Calculated properties

formula	space group	system	method	calculated bandgap [eV]
ordered Hf0.25Zr0.75O2	P-4m2, #115	[110]–[001] shear strain: +5.4%	HSE06@PBE	6.2